crystal	case	functional	remark	out-of-plane IR intensity per cell [km/mol]
α-cristobalite SiO2(101) with 4.9 single silanols per nm²	band of the Si-O stretch of OH bonded to Si (mixed with the motion of the slab's own bonds; 5 modes per cell) at the reacting site after the step O-HfCl3* + Me2NNH2 → O-HfCl2(NHNMe2)* + HCl (earlier: HfCl4 binds at O-H and loses Cl as HCl), 1.6 nm² cell	r2SCAN+rVV10	not checked against measurements; the product may have lower forms	100